The reaction O-H* + Hf(NMe2)4 → O-Hf(NMe2)3* + HNMe2 (Hf(NMe2)4 = tetrakis(dimethylamido)hafnium) at a full inhibitor layer of butanoic acid (bound by nPrCOOH + OH* → C4H7O2* + H2O; 3.4 per nm²), less one molecule per cell, on a-SiO2 with an OH site density of 4.1 sites/nm² (surface cell area 1.45 nm²) was studied in r²SCAN+rVV10 (remark: not checked against measurements; one patch of a glass that a learned potential made; the slab has a lower form), where its ΔE, separated reactants → adsorbed products equals -2.85 eV and its ΔE_r for non-interacting reactants going to non-interacting products equals -1.87 eV.

Within optB88-vdW//r²SCAN+rVV10, the reaction [C5H13O2Si]* + Ru(tmm)(CO)3 → [C5H13O2Si]Ru(tmm)(CO)2* + CO (Ru(tmm)(CO)3 = tricarbonyl(trimethylenemethane)ruthenium) at a full inhibitor layer of trimethoxy(propyl)silane (bound by Si(nPr)(OMe)3 → SiC5H13O2* + CH2O* + ½ H2; 2.0 per nm²) on pristine W(110) (surface cell area 1.48 nm²) (remark: not checked against measurements) is found to have a ΔE, separated reactants → adsorbed products of 0.76 eV.

the surface dissociation step CH3CHCH* + * → CH3CCH* + H* on Al/Rh-terminated RhAl(110) was studied in RPBE//rev-vdW-DF2 (remark: not checked against measurements), where its reaction energy for separately adsorbed reactants and products equals -0.30 eV.

CO* dissociation to C* and O* on Mo5Si3(110) terminated by Si was studied in RPBE//rev-vdW-DF2 (remark: not checked against measurements), where its reaction energy for separately adsorbed reactants and products equals 0.20 eV.

CH3C(O)2CHC(CH3)O(a) → CH3C(O)2CHC(CH2)O(a) + H(a) on the Rh(211) facet was studied in rev-vdW-DF2 (remark: not checked against measurements), where its reaction energy for separately adsorbed reactants and products equals -0.48 eV.

Within r²SCAN+rVV10//rev-vdW-DF2, the reaction Ru(CH3C(O)CC(CH3)O)(acac)2* → Ru(acac)2* + CH3C(O)CC(CH3)O* on Ru/Si-terminated CsCl-type RuSi(110) (acac: acetylacetonate) (remark: this method puts whole depositions too far uphill) is found to have a reaction energy for separately adsorbed reactants and products of -0.25 eV.

AlH3(N(CH3)3)(a) → AlH2(N(CH3)3)(a) + H(a) on cobalt(0001) was studied in optB88-vdW//rev-vdW-DF2 (remark: this method puts whole depositions too far uphill), where its reaction energy for separately adsorbed reactants and products equals -0.11 eV.

Within optB88-vdW//rev-vdW-DF2, the reaction of adsorbed cyclo[C(CH2CH2)CHCHCHCHCH] with adsorbed O to adsorbed cyclo[C(CHCH2)CHCHCHCHCH] and OH on Ru(10-15) (remark: not checked against measurements) is found to have a reaction energy for separately adsorbed reactants and products of -0.28 eV.

CH2CCHCC* dissociation into CHCCHCC* + H* on ScSi(010) (Sc/Si termination, c < a < b setting) was studied in rev-vdW-DF2 (remark: not checked against measurements), where its reaction energy for separately adsorbed reactants and products equals 0.14 eV.

The reaction HfCl4 → HfCl3* + Cl* at a full inhibitor layer of methanesulfonic acid (bound by MeSO3H → CH3SO3* + ½ H2; 5.4 per nm²) on pristine Cu(111) (surface cell area 1.48 nm²) was studied in optB88-vdW//r²SCAN+rVV10 (remark: not checked against measurements; the inhibitors move aside, over an unknown barrier; the reference layer relaxed to a lower form), where its ΔE, separated reactants → adsorbed products equals -2.06 eV.

the TaNBr2(a) → TaBr2(a) + N(a) step on an ε-TaN(10-11) slab terminated by N was studied in r²SCAN+rVV10//rev-vdW-DF2 (remark: this method puts whole depositions too far uphill), where its reaction energy for separately adsorbed reactants and products equals 1.30 eV.

Within rev-vdW-DF2//r²SCAN+rVV10, the reaction [C5H7O2]* + Hf(OtBu)4 → OtBu* + [C5H7O2]Hf(OtBu)3* (Hf(OtBu)4 = tetrakis(tert-butoxo)hafnium) at a full inhibitor layer of acetylacetone (enol) (bound by Hacac + OH* → C5H7O2* + H2O; 3.3 per nm²), less one molecule per cell, on amorphous HfO2 with 6.7 OH per nm² (1.19 nm² cell) (remark: not checked against measurements; one patch of a glass that a learned potential made) is found to have a ΔE, separated reactants → adsorbed products of 0.28 eV.

dissociation of adsorbed CH2NC(CH3)NCH into adsorbed CH2NC(CH3)NC and an adsorbed H atom on Ni-terminated δ-Ni2Si(100) (axes b < a < c) was studied in RPBE//rev-vdW-DF2 (remark: not checked against measurements), where its reaction energy for separately adsorbed reactants and products equals 0.13 eV.

Within rev-vdW-DF2//r²SCAN+rVV10, the reaction C4H12NSi* + H2 → C4H13NSi + H* at a full inhibitor layer of bis(dimethylamino)dimethylsilane (bound by SiMe2(NMe2)2 + H* → SiC4H12N* + C2H7N; 3.1 per nm²) on a-Ta2O5 with an OH site density of 4.7 sites/nm² (surface cell area 1.27 nm²) (remark: r2SCAN+rVV10 missed its lab check on layers' densities and losses; one patch of a glass that a learned potential made; the slab has a lower form) is found to have a ΔE_r for non-interacting reactants going to non-interacting products of 1.33 eV.

Within r²SCAN+rVV10, the etch step (*N)2(*NH)Zr(NH2) + HCl(g) → (*N)2(*NH)ZrCl + NH3(g) (HCl replacing NH2; Zr in place of the reacting Si atom; the site also has a dative bond to *NH) on β-Si3N4(0001) with 6.0 NH2 and 6.0 NH per nm² (1.50 nm² cell) (remark: not checked against measurements) is found to have a ΣE(isolated products) − ΣE(isolated reactants) of -1.52 eV, a ΔE_rxn from isolated reactants to adsorbed products (before desorption) of -1.94 eV and a desorption energy of the gas-phase product of 0.42 eV.

the reaction HI* + Cl* → HCl* + I* on Mo(110) precovered with 8.9 Cl per nm² (1.12 nm² cell) was studied in rev-vdW-DF2 (remark: not checked against measurements; the layer rearranges into a higher form than its reference, and a lower one may exist), where its reaction energy for separately adsorbed reactants and products equals -0.11 eV.

Within RPBE//rev-vdW-DF2, the reaction H2* → 2 H* on Ni/Si-terminated NiSi(111) precovered with 2.6 Si per nm² (supercell area of 1.16 nm²) (remark: not checked against measurements) is found to have a reaction energy for separately adsorbed reactants and products of -0.59 eV.

Within r²SCAN+rVV10//rev-vdW-DF2, the reaction Al(N(CH3)2)3Br* → Al(N(CH3)2)3* + Br* on Al-terminated Al3Ti(110) (remark: this method puts whole depositions too far uphill) is found to have a reaction energy for separately adsorbed reactants and products of -0.32 eV.

The reaction OH* + MeSO3H → O3SMe* + H2O (MeSO3H = methanesulfonic acid) on amorphous Al2O3 with 7.2 OH per nm² (1.11 nm² cell) was studied in rev-vdW-DF2//r²SCAN+rVV10 (remark: not checked against measurements; one patch of a glass that a learned potential made; the slab has a lower form), where its ΔE, separated reactants → adsorbed products equals -1.49 eV, its ΔE_r for non-interacting reactants going to non-interacting products equals -0.17 eV and its desorption energy of the gaseous by-product equals 1.31 eV.

Within RPBE//rev-vdW-DF2, the reaction H2O* → OH* + H* on Ir(111) precovered with 13.6 F per nm² (1.03 nm² cell) (remark: not checked against measurements) is found to have a reaction energy for separately adsorbed reactants and products of 1.46 eV.

the surface dissociation step CH3N(CH3)CH2CHN(CH)CH3* + * → CH3N(CH3)CH2CHN(C)CH3* + H* on Al/Co-terminated CoAl(110) was studied in RPBE//rev-vdW-DF2 (remark: not checked against measurements), where its reaction energy for separately adsorbed reactants and products equals -0.45 eV.

The etch step (*Si)3SiF + CF3(g) → (*Si)2SiF(CF3) + *Si• (CF3• breaking the Si-Si back bond) on Si(111), with one F on each top Si atom (1.15 nm² cell) was studied in HSE06-D3(BJ)//r²SCAN+rVV10 with a CCSD(T) cluster correction (remark: not checked against measurements; its electronic state is in doubt), where its energy of the product relative to the separated reactants equals 0.08 eV.

the reaction Sc(acac)2* + H* → Sc(acac)* + Hacac* on Al/Sc-terminated Al3Sc(111) (Hacac: acetylacetone (enol), acac: acetylacetonate) was studied in RPBE//rev-vdW-DF2 (remark: this method puts whole depositions too far uphill), where its reaction energy for separately adsorbed reactants and products equals 0.90 eV.

The reaction Ru(tmm)(CO)3 → Ru(tmm)(CO)2* + CO (Ru(tmm)(CO)3 = tricarbonyl(trimethylenemethane)ruthenium) at a full inhibitor layer of acetic acid (bound by AcOH + OH* → C2H3O2* + H2O; 4.1 per nm²) on a-TiO2 with an OH site density of 4.1 sites/nm² (surface cell area 1.46 nm²) was studied in r²SCAN+rVV10 (remark: not checked against measurements; one patch of a glass that a learned potential made), where its ΔE, separated reactants → adsorbed products equals 0.72 eV and its ΔE_r for non-interacting reactants going to non-interacting products equals 0.87 eV.

the elementary step Al(CH3)2* + TaCl5* → Al(CH3)2Cl* + TaCl4* on Al-terminated Al3Ta(110) was studied in RPBE//rev-vdW-DF2 (remark: this method puts whole depositions too far uphill; the program warned about an electronic state), where its reaction energy for separately adsorbed reactants and products equals -1.26 eV.

Within HSE06-D3(BJ)//r²SCAN+rVV10, the reaction C2H5O* → C2H4 + OH* at a full inhibitor layer of ethanol (bound by EtOH + OH* → C2H5O* + H2O; 3.4 per nm²) on model native oxide of Mo: a-MoO3, 4.1 OH nm⁻² (surface cell area 1.46 nm²) (remark: r2SCAN+rVV10 missed its lab check on layers' densities and losses; one patch of a glass that a learned potential made) is found to have an E_rxn, separated final state of 1.05 eV.

Al(N(CH3)2)2* + RuCl4* → Al(N(CH3)2)2Cl* + RuCl3* on the Al-terminated RuAl(100) surface was studied in optB88-vdW//rev-vdW-DF2 (remark: this method puts whole depositions too far uphill; a bond is so stretched that an adsorbate may be little more than its pieces), where its reaction energy for separately adsorbed reactants and products equals -0.86 eV.

The reaction B-N + HF → B-F + H-N of one molecule with one B-N bond in Si28B24N54C8H10 model of amorphous SiBCN with 8 at.% hydrogen (cleaving one typical 1.51 Å bond, attacked B center with 2 N and 1 C ligands, leaving N linked to 1 B and 2 Si, angles to the bond at the leaving atom 124° and 140°) was studied in PBE0-D3(BJ) on r²SCAN+rVV10 geometries (remark: the same calculation in r2SCAN+rVV10 missed its lab check on reaction energies; the glass is a bond-switching model; this glass's gap and easiest reactions may be those of defects; the attacked bond doesn't fully break), where its Δ_rE relative to the infinitely separated molecule and glass, negative if exoergic equals -0.79 eV.

Within optB88-vdW//rev-vdW-DF2, the surface dissociation step CH3CH(CH3)NCH2* + * → CH3CH(CH3)NCH* + H* on Al/Ni-terminated NiAl(110) (remark: not checked against measurements) is found to have a reaction energy for separately adsorbed reactants and products of -0.02 eV.

Within RPBE//rev-vdW-DF2, the surface reaction TiF2* → TiF* + F* on the Al-terminated γ-TiAl(110) surface (remark: this method puts whole depositions too far uphill; may include the slab's own magnetism) is found to have a reaction energy for separately adsorbed reactants and products of 0.74 eV.

Within optB88-vdW//rev-vdW-DF2, the dissociation of adsorbed CCCCC into adsorbed CCC and C2 on the Si-terminated NiSi2(111) surface (remark: not checked against measurements) is found to have a reaction energy for separately adsorbed reactants and products of 0.52 eV.

The reaction OH* + EtOH → OEt* + H2O (EtOH = ethanol) on TiN(111), with a full layer of O in the places of the next N, and H on one O in three (0.93 nm² cell) was studied in rev-vdW-DF2//r²SCAN+rVV10 (remark: not checked against measurements), where its ΔE, separated reactants → adsorbed products equals -0.90 eV, its ΔE_r for non-interacting reactants going to non-interacting products equals -0.30 eV and its desorption energy of the gaseous by-product equals 0.60 eV.